{"compound": "CaO6SrTi2", "space_group": "I-42m, no. 121", "system": "-2.4% (001) biaxial strain", "method": "r2SCAN+D3(BJ)-ATM", "remark": "without LO-TO splitting", "highest phonon wavenumber at q = 0 (without LO–TO splitting) [1/cm]": 864}